Computed values

| Formula | Case | Functional | Hirshfeld partial charge on aluminum [e] | Hirshfeld charge on the CH₃ ligand [e] | Vinyl group Hirshfeld charge [e] |
|---|---|---|---|---|---|
| gaseous AlMe(vinyl)⁻ | singlet, anion of: methyl(vinyl)aluminium | ωB97X-D3(BJ) | -0.17 | -0.39 | -0.44 |